First-principles data

At the optB88-vdW on rev-vdW-DF2 geometries level, an ordered monolayer of the alkyne C12H5F17 (R-C≡CH → RCC* + ½ H2, R = 1H,1H,2H,2H-perfluorodecyl) on bare (0001)-oriented cobalt surface (1-molecule cell, 3.17 molecules/nm²) (remark: not checked against measurements; uncertain by about 0.2 μB) shows a spin moment of the ferromagnetic slab after coating minus that before of -1.5 μB per molecule.